With BEEF-vdW, we obtain for the Ti-Au compound Ti2Au3 [P4/nmm] a formation energy of -0.36 eV per atom.
Calculations on magnesium lanthanum vanadium oxide (MgLa2VO6) [R-3] with PBEsol (remark: without LO-TO splitting) yield a highest Γ-point phonon frequency of 720 1/cm.
Calculations on PtS [P42/mmc] (-1.5% biaxial strain in the (100) plane) with GFN1-xTB (tight binding) yield a lowest Γ-point phonon frequency excluding acoustic modes (imaginary reported as negative) of 76.61 1/cm.
With PBEsol+DMFT, we obtain for MgCdMo2N4 [P-3m1] (on the lattice of MgZnMo2N4) a computed bandgap energy of 0.76 eV.
With BEEF-vdW, we obtain for the Ti-W-Al compound Ti3WAl4 [C2/m] an average DOS within approximately ±0.2 eV of the Fermi level of 0.737 states/eV per atom.
With PBEsol, we obtain for MgInAlSe4 [I-4] (+1.5% biaxial strain in the (110) plane, other dimensions held) an elastic strain energy of 2.747 meV per atom and an average of the two in-plane principal stresses (tension taken as positive) of 1.067 GPa.
Calculations on MnNiO2 [Cmmm] with PBEsol yield an average DOS within approximately ±0.2 eV of the Fermi level of 0.657 states/eV per atom, a spin polarization P close to the Fermi level of 15.00 % and a largest local magnetic moment (spin contribution) of 3.828 μ_B.
With MACE-MPA-0 (machine-learned potential), we obtain for Na2B2ZrO6 [R-3m] a V/N of 12.2 Å³ per atom.
Calculations on niobium ruthenium carbide (NbRuC) [P3m1] with PBEsol yield an average DOS within approximately ±0.2 eV of the Fermi level of 0.739 states/eV per atom, an average electron speed at the Fermi level of 3.892 10⁵ m/s, a G_VRH of 63.11 GPa, a Hill Young's modulus EH of 174.3 GPa, a c11 of 339.7 GPa and a c12 of 221.1 GPa.
Calculations on rubidium lithium rhodium bromide (Rb2LiRhBr6) [P-3m1] (uniaxial strain ∥ [11-20]: +3%) with r²SCAN yield a lowest Γ-point phonon frequency excluding acoustic modes (imaginary reported as negative) of 21.17 1/cm, an average ε∞ of 3.368 and a directionally averaged long-wavelength refractive index of 1.835.
Calculations on InAl2P2As [I-4m2] (biaxially strained by -4.5% in the (110) plane) with WC yield a computed bandgap energy of 0.99 eV.
With PET-OMat-S (machine-learned potential), we obtain for barium strontium sulfide (BaSr2S3) [Immm] a formation energy of -2.12 eV per atom.